First-principles data

ZrN in Fm-3m, one O atom captured by the N monovacancy, O coordinated by 6 Zr, vacancy formation energy included, O from H2O releasing H2, removed N referenced to elemental N by PBEsol on rescaled r2SCAN geometries (remark: not checked against measurements) => energy of solution ΔE_sol (ZPE not included) 1.25 eV, heat of solution with the ZPE correction calculated in r2SCAN 1.02 eV
AlTi2C in P63/mmc, Al-site Cd (Cd_Al) by optB86b-vdW on r2SCAN geometries (remark: not checked against measurements) => dissolution energy of Cd with elemental bulk Cd and Al as reference states 0.88 eV